First-principles data

crystal & system & method & remark & calculated E$_g$ (Γ point, unreacted cell without the molecule) [eV] & calculated zone-center band gap of the supercell with the intact molecule next to the reaction site [eV] \\
\hline
SiBCN glass (H atomic fraction 8%, model stoichiometry Si$_{28}$B$_{24}$N$_{54}$C$_8$H$_{10}$) & reaction B-N + HF → B-F + H-N of one molecule with one B-N bond, at one 1.45 Å bond picked for a low transition state and for a low product, with the attacked B bonded to 3 N, and the leaving N to 1 H and 2 B at angles of 104° and 118° to the bond & PBE0-D3(BJ) on r²SCAN+rVV10 geometries & the glass is a bond-switching model; this glass's gap and easiest reactions may be those of defects & 4.09 & 4.10 \\